Computed values

Formula  Space group  Method  Result
YRu2As2  I4/mmm  PBEsol  E_f -0.73 eV atom⁻¹
PbPtO3  #227  r2SCAN  cell volume per atom 13.8 Å^3/atom
LiTi2Al5  #123  r2SCAN  highest zone-centre vibrational wavenumber excluding the longitudinal-optical (LO) shift 464 1/cm; wavenumber of the softest optical phonon 190 1/cm; root mean square phonon frequency ω_rms 293 1/cm
CsNa4PbSb  #160  r2SCAN  cell volume per atom 35.4 Å^3/atom